Computed values

## Pb3SnO (Pm-3m, #221)
optB88-vdW results
energy of formation: -0.41 eV/atom

## TiGeSi (C2/c, #15), -1.6% (001) biaxial strain
GGA-PBEsol results
volume: 14.3 Å³/atom

## KAl2TaO6 (P4mm, #99)
MACE-MPA-0 (machine-learned potential) results
remark: without LO-TO splitting
top optical phonon: 808 cm-1

## Cd5S4Se (R3m, #160)
DFT-LDA results
mean electron mass: 0.10 m_e

## ZrSi3O8 (P2/m, #10)
TPSS results
remark: doubtful: it includes the strain energy of another functional's geometry
energy of formation: -2.78 eV/atom

## InCl (Cmcm, #63), +2.4% [010] uniaxial strain
GGA-PBEsol results
remark: without LO-TO splitting
top optical phonon: 126 cm-1

## SnSi2C3 (I-4m2, #119), -2.4% (001) biaxial strain
GGA-PBEsol results
lattice constant a: 3.153 Å
lattice constant c: 14.09 Å
density: 5.002 g/cm³
mean distance to the nearest neighbour: 1.927 Å
shortest distance from C to its first shell of neighbours: 1.884 Å
longest distance from C to its first shell of neighbours: 2.119 Å

## WMoC2 (Pmm2), -1.6% uniaxial strain along [010]
GGA-PBEsol results
density of states within about 0.2 eV of the Fermi level: 0.180 states/eV per atom
mean Fermi velocity: 5.294 10⁵ m/s
energy relative to the unstrained cell: 5.314 meV/atom
uniaxial stress, positive in tension: -10.08 GPa

## face-centered cubic Co
GGA-PBEsol results
net moment: 1.64 μB/atom
experimental value: saturation moment per atom = 1.7 μB (fcc, bulk phase value)

## ZnNiPCl (I-4m2, #119), 3 GPa
r2SCAN meta-GGA results
density of states within about 0.2 eV of the Fermi level: 0.521 states/eV per atom

## CaFe2PAs (I4mm, #107), -2% [100] uniaxial strain
DFT-LDA results
density of states within about 0.2 eV of the Fermi level: 0.487 states/eV per atom
energy relative to the unstrained cell: 4.487 meV/atom
uniaxial stress, positive in tension: -4.536 GPa

## AuAg3 (Pmmn), -1.2% uniaxial strain along [010]
EAM (force field) results
energy relative to the unstrained cell: 1.041 meV/atom
uniaxial stress, positive in tension: -1.653 GPa

## α-SnO (P4/nmm)
r2SCAN meta-GGA results
remark: doubtful: it includes the strain energy of another functional's geometry
energy relative to the Cmc21 structure: -149.9 meV/atom

## InB4As5 (R3m, #160)
GFN1-xTB (tight binding) results
volume: 14.9 Å³/atom

## NbWSSe3 (P3m1, #156), +3% (0001) biaxial strain
r2SCAN meta-GGA results
calculated band gap: 0.00 eV

## GaAlTe2, sheet
PBE0@PBE results
calculated smallest direct gap: 3.693 eV